Computed values

| Crystal | Space group | System | Theory | Remark | Result |
|---|---|---|---|---|---|
| monoclinic C3 Ga2 Zr5 | C2/m | Ge at the Ga position, site fraction 1/6 | SCAN+rVV10 | - | density of states within about 0.4 eV of the Fermi energy 0.277 states/eV per atom |
| rhombohedral In1 Sc1 Te2 | R3m | neutral missing Te atom (site 1 of 2), 28-atom supercell | GGA-PBEsol | doubtful: the average over energy may be far from the value at the Fermi level itself, and can even change the other way | density of states within about 0.4 eV of the Fermi energy 0.306 states/eV per atom |
| hexagonal cesium trichlorovanadate(II) | P6₃/mmc | (112̄0) facet, 7.2 Å thick film | PBEsol+DMFT | not the ground state | largest paramagnetic-state d-shell local moment at long times 2.950 μ_B; largest instantaneous d-shell magnetic moment 3.026 μ_B |
| hexagonal C2 Ge1 Ti4 Zn1 (112̄0) surface | P6̄m2 | 4.6 Å thick film | HSE | - | density of states within about 0.2 eV of the Fermi energy 0.357 states/eV per atom |